Formula; System; Functional; Remark; Result
gallium zinc oxide (amorphous, 1 Ga per 1 Zn); O atom (neighbours Ga at 1.80 Å (which has 4 O), Zn at 1.94 Å (5 O), Zn at 1.96 Å (4 O)), defect-free, quenched sample 2, 1 eV broadening, energy scale calibrated to ZnO's measured peak; LAK with a full core hole on r²SCAN geometries; "such values missed their lab check; a learned potential made the glass"; "photon energy at which the O K-edge absorption cross section first reaches 0.25 Mb 532.02 eV; O K-edge absorption centroid position in the 528–548 eV window 538.70 eV; oxygen K-edge absorption peak energy (1st of 3 peaks) 534.0 eV; absorption peak position E_peak at the O K edge (peak 2 of 3) 539.8 eV; O K-edge absorption peak energy (3rd of 3 peaks) 542.5 eV"
amorphous indium gallium zinc oxide with an atomic ratio of In:Ga:Zn = 1:1:4; O atom (neighbours Zn at 2.00 Å (which has 4 O), Zn at 2.00 Å (5 O), In at 2.08 Å (5 O), Ga at 2.15 Å (5 O)), defect-free, quenched sample 6, 1 eV broadening, energy scale calibrated to ZnO's measured peak; r²SCAN with a full core hole; "such values missed their lab check; a learned potential made the glass"; "photon energy at which the O K-edge absorption cross section first reaches 0.25 Mb 531.72 eV; O K-edge absorption centroid position in the 528–548 eV window 538.72 eV; oxygen K-edge absorption peak energy (1st of 2 peaks) 533.8 eV; absorption peak position E_peak at the O K edge (peak 2 of 2) 540.4 eV"
Ga2O3 in the amorphous state; O atom (neighbours Ga at 1.87 Å (which has 5 O), Ga at 1.90 Å (4 O), Ga at 1.93 Å (5 O)), defect-free, quenched sample 8, 1 eV broadening, energy scale calibrated to ZnO's measured peak; r²SCAN with half a core hole; "such values missed their lab check; a learned potential made the glass"; "photon energy at which the O K-edge absorption cross section first reaches 0.25 Mb 532.87 eV; O K-edge absorption centroid position in the 528–548 eV window 539.39 eV; oxygen K-edge absorption peak energy (1st of 3 peaks) 535.1 eV; absorption peak position E_peak at the O K edge (peak 2 of 3) 540.5 eV; O K-edge absorption peak energy (3rd of 3 peaks) 542.7 eV"
gallium zinc oxide (amorphous, 5 Ga per 1 Zn); O atom (neighbours Ga at 1.83 Å (which has 5 O), Ga at 1.84 Å (4 O), Zn at 2.01 Å (5 O)), defect-free, quenched sample 8, 1 eV broadening, energy scale calibrated to ZnO's measured peak; r²SCAN with a full core hole; "such values missed their lab check; a learned potential made the glass"; "photon energy at which the O K-edge absorption cross section first reaches 0.25 Mb 532.70 eV; O K-edge absorption centroid position in the 528–548 eV window 538.94 eV; oxygen K-edge absorption peak energy (1st of 3 peaks) 534.6 eV; absorption peak position E_peak at the O K edge (peak 2 of 3) 538.2 eV; O K-edge absorption peak energy (3rd of 3 peaks) 546.6 eV"
amorphous indium gallium zinc oxide with an atomic ratio of In:Ga:Zn = 1:3:2; O atom (neighbours Ga at 1.83 Å (which has 4 O), Zn at 1.95 Å (4 O), Zn at 1.95 Å (4 O)), defect-free, quenched sample 5, 1 eV broadening, energy scale calibrated to ZnO's measured peak; r²SCAN with a full core hole; "such values missed their lab check; a learned potential made the glass"; "photon energy at which the O K-edge absorption cross section first reaches 0.25 Mb 532.08 eV; O K-edge absorption centroid position in the 528–548 eV window 538.71 eV; oxygen K-edge absorption peak energy (1st of 3 peaks) 534.5 eV; absorption peak position E_peak at the O K edge (peak 2 of 3) 537.6 eV; O K-edge absorption peak energy (3rd of 3 peaks) 544.5 eV"
indium gallium oxide (amorphous, 1 In per 5 Ga); "O atom (neighbours Ga at 1.77 Å (which has 4 O), Ga at 1.82 Å (3 O); 2.96 Å from the defect) at an O vacancy (charge 0; the missing O was bonded to 3 Ga; nearest metals Ga at 1.5 Å, Ga at 1.5 Å, Ga at 3.4 Å, Ga at 3.7 Å and Ga at 3.7 Å), 1 eV broadening, energy scale calibrated to ZnO's measured peak"; r²SCAN with a full core hole; "such values missed their lab check; a learned potential made the glass; includes a lasting rearrangement of the glass"; "photon energy at which the O K-edge absorption cross section first reaches 0.25 Mb 531.16 eV; O K-edge absorption centroid position in the 528–548 eV window 538.94 eV; oxygen K-edge absorption peak energy (1st of 5 peaks) 532.7 eV; absorption peak position E_peak at the O K edge (peak 2 of 5) 534.9 eV; O K-edge absorption peak energy (3rd of 5 peaks) 538.0 eV; energy position of peak 4 of 5 in the O K-edge X-ray absorption near-edge structure 541.4 eV"
amorphous In-Zn oxide (In:Zn = 2:1); O atom (neighbours Zn at 2.02 Å (which has 4 O), In at 2.10 Å (5 O), In at 2.14 Å (4 O), In at 2.19 Å (6 O)), defect-free, quenched sample 6, 1 eV broadening, energy scale calibrated to ZnO's measured peak; r²SCAN with half a core hole; "such values missed their lab check; a learned potential made the glass"; "photon energy at which the O K-edge absorption cross section first reaches 0.25 Mb 531.97 eV; O K-edge absorption centroid position in the 528–548 eV window 538.40 eV; oxygen K-edge absorption peak energy (1st of 2 peaks) 534.1 eV; absorption peak position E_peak at the O K edge (peak 2 of 2) 538.4 eV"
gallium zinc oxide (amorphous, 2 Ga per 1 Zn); O atom (neighbours Ga at 1.84 Å (which has 5 O), Ga at 1.85 Å (4 O), Ga at 1.86 Å (4 O)), defect-free, quenched sample 3, 1 eV broadening, energy scale calibrated to ZnO's measured peak; LAK with a full core hole on r²SCAN geometries; "such values missed their lab check; a learned potential made the glass"; "photon energy at which the O K-edge absorption cross section first reaches 0.25 Mb 533.64 eV; O K-edge absorption centroid position in the 528–548 eV window 538.83 eV; oxygen K-edge absorption peak energy (1st of 3 peaks) 536.7 eV; absorption peak position E_peak at the O K edge (peak 2 of 3) 539.1 eV; O K-edge absorption peak energy (3rd of 3 peaks) 544.8 eV"
amorphous In-Ga-Zn oxide (In:Ga:Zn = 3:1:2); O atom (neighbours Zn at 2.04 Å (which has 5 O), In at 2.06 Å (6 O), In at 2.13 Å (6 O), Ga at 2.25 Å (5 O)), defect-free, quenched sample 7, 1 eV broadening, energy scale calibrated to ZnO's measured peak; r²SCAN with half a core hole; "such values missed their lab check; a learned potential made the glass"; "photon energy at which the O K-edge absorption cross section first reaches 0.25 Mb 531.10 eV; O K-edge absorption centroid position in the 528–548 eV window 538.77 eV; oxygen K-edge absorption peak energy (1st of 4 peaks) 532.4 eV; absorption peak position E_peak at the O K edge (peak 2 of 4) 534.4 eV; O K-edge absorption peak energy (3rd of 4 peaks) 538.1 eV; energy position of peak 4 of 4 in the O K-edge X-ray absorption near-edge structure 542.3 eV"
amorphous indium gallium zinc oxide with an atomic ratio of In:Ga:Zn = 10:1:1; O atom (neighbours In at 2.11 Å (which has 4 O), In at 2.16 Å (5 O), In at 2.30 Å (5 O), In at 2.42 Å (6 O)), defect-free, quenched sample 6, 1 eV broadening, energy scale calibrated to ZnO's measured peak; LAK with a full core hole on r²SCAN geometries; "such values missed their lab check; a learned potential made the glass"; "photon energy at which the O K-edge absorption cross section first reaches 0.25 Mb 530.82 eV; O K-edge absorption centroid position in the 528–548 eV window 537.99 eV; oxygen K-edge absorption peak energy (1st of 3 peaks) 532.8 eV; absorption peak position E_peak at the O K edge (peak 2 of 3) 535.3 eV; O K-edge absorption peak energy (3rd of 3 peaks) 538.1 eV"
amorphous indium gallium zinc oxide with an atomic ratio of In:Ga:Zn = 5:1:3; hydroxyl's O at interstitial H (charge +1); r²SCAN with a full core hole; "such values missed their lab check; a learned potential made the glass; some sites aren't minima in HSE06; some sites include a lasting rearrangement of the glass"; "25-site average of the O K-shell photoabsorption threshold Eth (0.25 Mb crossing, 1 eV smearing, calibrated to the experimental ZnO peak position) 533.28 eV; onset energy E_onset of the O K absorption edge at 0.25 Mb (smallest of 25 site values, 1 eV broadening, calibrated against the measured ZnO peak) 532.39 eV; O K-edge onset (σ = 0.25 Mb, 1 eV broadening, calibrated to expt. ZnO peak, max. of 25 sites) 533.97 eV; 1σ spread in the O K-edge onset energy across 25 sites 0.42 eV; mean O K-edge onset energy of the 8 sites coordinated by 2 In and 1 Zn (at a cross section of 0.25 Mb, 1 eV broadening, aligned to the experimental ZnO peak) 533.22 eV; onset energy E_onset of the O K absorption edge at 0.25 Mb (average of the 7 sites with a first coordination shell of 3 In, 1 eV broadening, calibrated against the measured ZnO peak) 532.95 eV"
gallium zinc oxide (amorphous, 1 Ga per 2 Zn); O atom (neighbours Ga at 1.84 Å (which has 4 O), Zn at 1.91 Å (4 O), Ga at 1.94 Å (5 O)), defect-free, quenched sample 4, 1 eV broadening, energy scale calibrated to ZnO's measured peak; r²SCAN with a full core hole; "such values missed their lab check; a learned potential made the glass"; "photon energy at which the O K-edge absorption cross section first reaches 0.25 Mb 532.60 eV; O K-edge absorption centroid position in the 528–548 eV window 538.72 eV; E_peak of the O K-edge absorption (single peak) 534.5 eV"
indium zinc oxide (amorphous, 5 In per 1 Zn); O atom (neighbours Zn at 2.11 Å (which has 5 O), In at 2.14 Å (6 O), In at 2.16 Å (5 O), In at 2.23 Å (6 O)), defect-free, quenched sample 6, 1 eV broadening, energy scale calibrated to ZnO's measured peak; LAK with a full core hole on r²SCAN geometries; "such values missed their lab check; a learned potential made the glass"; "photon energy at which the O K-edge absorption cross section first reaches 0.25 Mb 531.48 eV; O K-edge absorption centroid position in the 528–548 eV window 538.15 eV; oxygen K-edge absorption peak energy (1st of 2 peaks) 533.5 eV; absorption peak position E_peak at the O K edge (peak 2 of 2) 537.8 eV"
indium zinc oxide (amorphous, 1 In per 2 Zn); "O atom (neighbours Zn at 1.98 Å (which has 4 O), In at 2.18 Å (5 O), In at 2.23 Å (6 O), Zn at 2.24 Å (3 O); 3.2 Å from the defect) at an O vacancy (charge 0; the missing O was bonded to 3 Zn; nearest metals Zn at 1.5 Å, Zn at 1.7 Å, Zn at 1.7 Å, Zn at 2.9 Å and Zn at 3.2 Å), 1 eV broadening, energy scale calibrated to ZnO's measured peak"; r²SCAN with a full core hole; "such values missed their lab check; a learned potential made the glass"; "photon energy at which the O K-edge absorption cross section first reaches 0.25 Mb 531.50 eV; O K-edge absorption centroid position in the 528–548 eV window 538.15 eV; oxygen K-edge absorption peak energy (1st of 2 peaks) 533.1 eV; absorption peak position E_peak at the O K edge (peak 2 of 2) 546.2 eV"
indium zinc oxide (amorphous, 1 In per 5 Zn); O atom (neighbours Zn at 1.84 Å (which has 4 O), Zn at 1.96 Å (4 O), Zn at 2.00 Å (5 O), In at 2.54 Å (5 O)), defect-free, quenched sample 2, 1 eV broadening, energy scale calibrated to ZnO's measured peak; r²SCAN with half a core hole; "such values missed their lab check; a learned potential made the glass"; "photon energy at which the O K-edge absorption cross section first reaches 0.25 Mb 531.37 eV; O K-edge absorption centroid position in the 528–548 eV window 538.77 eV; oxygen K-edge absorption peak energy (1st of 4 peaks) 533.7 eV; absorption peak position E_peak at the O K edge (peak 2 of 4) 537.2 eV; O K-edge absorption peak energy (3rd of 4 peaks) 541.7 eV; energy position of peak 4 of 4 in the O K-edge X-ray absorption near-edge structure 546.3 eV"
amorphous In-Ga oxide (In:Ga = 2:1); O atom (neighbours In at 2.08 Å (which has 5 O), In at 2.15 Å (5 O), In at 2.24 Å (6 O)), defect-free, quenched sample 4, 1 eV broadening, energy scale calibrated to ZnO's measured peak; LAK with a full core hole on r²SCAN geometries; "such values missed their lab check; a learned potential made the glass"; "photon energy at which the O K-edge absorption cross section first reaches 0.25 Mb 530.40 eV; O K-edge absorption centroid position in the 528–548 eV window 537.82 eV; oxygen K-edge absorption peak energy (1st of 3 peaks) 532.0 eV; absorption peak position E_peak at the O K edge (peak 2 of 3) 536.1 eV; O K-edge absorption peak energy (3rd of 3 peaks) 537.6 eV"